Calculated properties

Q: What does r²SCAN+rVV10 give for PdO<sub>2</sub> [Pnnm]?
A: The average volume per atom is 11.1 Å^3/atom.

Q: What does r²SCAN+rVV10, against HSE06's band edges give for the point defect H<sub>i</sub> in Mo<sub>2</sub>SiSe<sub>2</sub>S<sub>4</sub> [P2<sub>1</sub>/c]?
A: The donor transition level below the conduction band minimum is 0.33 eV, the E<sub>A</sub> − E<sub>V</sub> is 1.22 eV, the energy separation between the deepest defect level and the nearest band edge is 0.33 eV and the H⁺ interstitial formation energy at the valence band edge is 0.95 eV.

Task: estimate the r2SCAN result for the (110) surface of Ta3Ni2Si [Fd-3m] (no spin).
Answer: E<sub>surf</sub> 2.78 J m-2

Task: estimate the r2SCAN result for TaZn<sub>2</sub>Ga(112) [P4/mmm].
Answer: E<sub>surf</sub> 1.81 J m-2